DFT results

SnCuPF [P4/mmm], +3% shear strain between [001] and [100] | PET-MAD-S 1.6 (machine-learned potential) | energy difference ΔE with respect to the unstrained lattice: 0.903 meV per atom | shear stress: 0.560 GPa
Re [P63/mmc], +2% axial strain in the [0001] direction | EAM (force field) | energy difference ΔE with respect to the unstrained lattice: 10.39 meV per atom | uniaxial stress (tension positive): 11.36 GPa
ZrTi3O8 [Pm], +2% uniaxial strain along [100] | PBEsol | energy difference ΔE with respect to the unstrained lattice: 0.898 meV per atom | uniaxial stress (tension positive): 0.912 GPa
ordered ZnS0.5Se0.5 [P-4m2], under biaxial strain of +2% in the (001) plane, other dimensions fixed | PBE | energy difference ΔE with respect to the unstrained lattice: 6.656 meV per atom | mean biaxial stress (tension positive): 2.549 GPa
BiSb3SeTe5 [R3m], +1.5% axial strain in the [1-100] direction | PBE+D3(BJ) | energy difference ΔE with respect to the unstrained lattice: 1.115 meV per atom | uniaxial stress (tension positive): 0.764 GPa
Ba2CuO2Cl [R-3m], -1% biaxial strain in the (0001) plane | PET-OMat-S (machine-learned potential) | energy difference ΔE with respect to the unstrained lattice: 1.292 meV per atom | mean biaxial stress (tension positive): -0.801 GPa
ordered Sn0.25Ge0.75S [Pm], [100] axis strained by +1%, remaining dimensions unchanged | PET-OMAD-S (machine-learned potential) | energy difference ΔE with respect to the unstrained lattice: 0.466 meV per atom | uniaxial stress (tension positive): 0.710 GPa
BaGa2As2 [P21/c], -4.5% biaxial strain in the (010) plane, other dimensions held | PET-OMAD-S (machine-learned potential) | energy difference ΔE with respect to the unstrained lattice: 36.59 meV per atom | mean biaxial stress (tension positive): -5.698 GPa
Sn4GeS3Te2 [Cm], +3% uniaxial strain along [010] | PBEsol | energy difference ΔE with respect to the unstrained lattice: 4.223 meV per atom | uniaxial stress (tension positive): 1.741 GPa
LaSO [Cmce], [100] axis strained by +1.5%, remaining dimensions unchanged | r²SCAN | energy difference ΔE with respect to the unstrained lattice: 1.902 meV per atom | uniaxial stress (tension positive): 2.063 GPa
CuP2SbSe6 [P-31c], under biaxial strain of +1.6% in the (11-20) plane, other dimensions fixed | PET-OMat-S+D3(BJ) (machine-learned potential) | energy difference ΔE with respect to the unstrained lattice: -5.888 meV per atom | mean biaxial stress (tension positive): 0.315 GPa
Hf2TiCrN4 [P2/m], (100) biaxial strain, ε = +1% | PET-OMat-S (machine-learned potential) | energy difference ΔE with respect to the unstrained lattice: 2.949 meV per atom | mean biaxial stress (tension positive): 4.546 GPa
AgCuS [Cmcm], +3% biaxial strain in the (001) plane, other dimensions held | PET-OMat-S (machine-learned potential) | energy difference ΔE with respect to the unstrained lattice: 14.84 meV per atom | mean biaxial stress (tension positive): 3.801 GPa
Pd3Ni5 [Pm], -2.4% biaxial strain in the (001) plane | MEAM (force field) | energy difference ΔE with respect to the unstrained lattice: 19.37 meV per atom | mean biaxial stress (tension positive): -10.88 GPa
AlVSe4, nanosheet, in-plane strain: -0.75%, biaxial | PET-OMAD-S (machine-learned potential) | energy difference ΔE with respect to the unstrained lattice: 0.885 meV per atom | average in-plane stress (tensile positive): -0.569 N/m
ordered Sn0.125Si0.875 [P-43m], (001) biaxial strain, ε = -0.5% | optB88-vdW | energy difference ΔE with respect to the unstrained lattice: 0.511 meV per atom | mean biaxial stress (tension positive): -0.749 GPa
W3MoO12 [Pmmm], +0.5% uniaxial strain along [100] | CHGNet 0.3.0 (machine-learned potential) | energy difference ΔE with respect to the unstrained lattice: 0.529 meV per atom | uniaxial stress (tension positive): 2.423 GPa
ScGe2SbTe5 [P3m1], (0001) biaxial strain, ε = +2% | rev-vdW-DF2 | energy difference ΔE with respect to the unstrained lattice: 5.925 meV per atom | mean biaxial stress (tension positive): 1.532 GPa
CoFe [C2/m], +4.5% axial strain in the [010] direction | SevenNet-0 (machine-learned potential) | energy difference ΔE with respect to the unstrained lattice: 10.26 meV per atom | uniaxial stress (tension positive): 7.508 GPa
high tridymite (SiO2), under biaxial strain of -3% in the (11-20) plane, other dimensions fixed | non-SCC DFTB (tight binding) | energy difference ΔE with respect to the unstrained lattice: 35.06 meV per atom | mean biaxial stress (tension positive): -12.19 GPa
ZrSn3S8 [C2/m], +1% axial strain in the [010] direction | MACE-MPA-0+D3(BJ) (machine-learned potential) | energy difference ΔE with respect to the unstrained lattice: 0.897 meV per atom | uniaxial stress (tension positive): 1.265 GPa
Si2CGe [Cm], (010) biaxial strain, ε = -3.6% | PET-OMat-S (machine-learned potential) | energy difference ΔE with respect to the unstrained lattice: 32.73 meV per atom | mean biaxial stress (tension positive): -10.11 GPa
CdAsTe3 [C2/m], (001) biaxial strain, ε = -3% | PBE+D3(BJ) (remark: doubtful) | energy difference ΔE with respect to the unstrained lattice: 11.28 meV per atom
Zn2SnSiO6 [R3], -2.4% biaxial strain in the (0001) plane | PBE | energy difference ΔE with respect to the unstrained lattice: 15.71 meV per atom | mean biaxial stress (tension positive): -10.20 GPa
HfPtSe3Te, nanosheet, in-plane strain: +0.8%, biaxial | PET-MAD-S 1.6 (machine-learned potential) | energy difference ΔE with respect to the unstrained lattice: 1.004 meV per atom | average in-plane stress (tensile positive): 0.501 N/m
HfTiBr5Cl3 [P1], +3% biaxial strain in the (001) plane, other dimensions held | PET-OMAD-S+D3(BJ) (machine-learned potential) | energy difference ΔE with respect to the unstrained lattice: 5.400 meV per atom | mean biaxial stress (tension positive): 0.959 GPa
CoPtNi2Al4 [I4/mmm], under biaxial strain of -1.5% in the (001) plane, other dimensions fixed | SevenNet-l3i5 (machine-learned potential) | energy difference ΔE with respect to the unstrained lattice: 6.030 meV per atom | mean biaxial stress (tension positive): -5.195 GPa
Janus SnSSe, (0001) biaxial strain, ε = -2.4% | PBEsol+D3(BJ) | energy difference ΔE with respect to the unstrained lattice: 11.85 meV per atom | mean biaxial stress (tension positive): -3.584 GPa
MgNiFe4O8 [R3m], +1.12% shear strain between [11-20] and [0001] | PET-OMat-S (machine-learned potential) | energy difference ΔE with respect to the unstrained lattice: 0.228 meV per atom | shear stress: 0.591 GPa
ordered Sn0.375Ge0.625 [P3m1], (0001) biaxial strain, ε = +0.5% | PET-OMat-S (machine-learned potential) | energy difference ΔE with respect to the unstrained lattice: 0.490 meV per atom | mean biaxial stress (tension positive): 0.553 GPa
ordered Ge0.25Si0.75O2 [P3], (0001) biaxial strain, ε = -1% | rigid-ion Morse (force field) | energy difference ΔE with respect to the unstrained lattice: 1.509 meV per atom | mean biaxial stress (tension positive): -1.365 GPa
ordered AlP0.25As0.75 [R3m], under biaxial strain of +3% in the (0001) plane, other dimensions fixed | LDA | energy difference ΔE with respect to the unstrained lattice: 22.41 meV per atom | mean biaxial stress (tension positive): 5.129 GPa